DFT results

Ba2Pd6AgSb (space group C2/m) by r2SCAN → unscreened intraband plasma energy 2.62 eV, smallest principal Drude plasma energy ħω_p 2.01 eV, αs (opaque sample) 48 %, luminous transmittance T_lum for a 10 nm thin film 25 %, width of the energy range where the principal components of Re ε differ in sign 0.00 eV, average interband ε₂ between 800 and 2500 nm 24
Mg5GaAl2 (space group Cmcm) by r2SCAN → mean net atomic charge of Mg from Bader analysis 1.19 e, mean net atomic charge of Ga from Bader analysis -1.67 e, mean net atomic charge of Al from Bader analysis -2.13 e
CaMg2TcN4 (space group Pmn21) by r2SCAN → energy offset ΔE to the next same-spin valence band 0.00 eV
La2Pt4GaP3 (space group #115) by r2SCAN → volume-normalised absorption cross-section of a small spherical particle in water over 400–700 nm 15 μm²/μm³, volume-normalised absorption cross-section of a small spherical particle in water over 700–1350 nm 8.8 μm²/μm³
Au8ZnAl2 (space group #12) by r2SCAN → electric field gradient (EFG) Vzz at zinc nuclei -6.34 ×10²¹ V/m², η of the EFG at Zn 0.91, magnitude of e²qQ/h at the Zn site 18.7 MHz, position of the highest-frequency peak in the zinc NQR spectrum 5.02 MHz, electric field gradient (EFG) Vzz at aluminum nuclei 1.51 ×10²¹ V/m², η of the EFG at Al 0.16
CaRh4P2 (space group #136) by r2SCAN → average Bader volume per Ca atom 12.1 Å^3, average Bader volume per Rh atom 15.9 Å^3, average Bader volume per P atom 14.7 Å^3
Ru3Ga2Ge (space group #65) by r2SCAN → number of 4d electrons per ruthenium atom in filled states 7.5, occupied Ru 4d band centre relative to EF -2.21 eV, number of 4s electrons per gallium atom in filled states 1.0, occupied Ga 4s band centre relative to EF -7.56 eV, number of 4p electrons per gallium atom in filled states 2.0, occupied Ga 4p band centre relative to EF -4.15 eV
LaPt4Zn (space group #65) by r2SCAN → enthalpy of formation -0.9 eV/atom